Computed values

formula; space group; theory; remark; heat of formation [eV per atom]
Zn2ScPd2; C2/m; MACE-MPA-0 (machine-learned potential); -; -0.63
Ta4AsP3; Cm; AM05; doubtful: it includes the strain energy of another functional's geometry; -0.91
RbKZn2As2; P-3m1; PET-OMAD-S (machine-learned potential); -; -0.44
Ti2SiMoC4; P3m1; DFT-PBEsol; -; 0.03
Ta3Ti3CN2; P3m1; hybrid DFT (HSE06); -; -1.10
W2CSe2; R-3m; r²SCAN+D3(BJ)+SOC; -; -0.20
CaSrSeTe; R3m; hybrid DFT (HSE06); -; -2.04
BaLa2Au; P4mm; AM05; -; -0.29
BaAgAuS2; Cmme; r²SCAN+SOC; -; -1.06
Sn7C; Pmm2; DFT (LDA); -; 0.40
CaZn4O5; C2/m; hybrid DFT (HSE06); -; -1.70
TaTiHf4Si4; P4/m; DFT-PBEsol; -; -0.86
HfZr3Hg2; P4mm; MS-B86bl; -; -0.26
In4AlN5; I-4m2; DFT (LDA); doubtful: it includes the strain energy of another functional's geometry; -0.62
LuLaN2; R-3m; SevenNet-l3i5 (machine-learned potential); -; -1.57
BaCdGe; P63/mmc; DFT (LDA); -; -0.51